Computed values

Q: What does DFT-PBEsol give for Au4KLa2 in I4/mmm, No. 139?
A: The computed electronic band gap is 0.00 eV.

Q: What does hybrid DFT (HSE06) give for BeN4SiSnZn in I-4, No. 82?
A: The computed electronic band gap is 3.53 eV.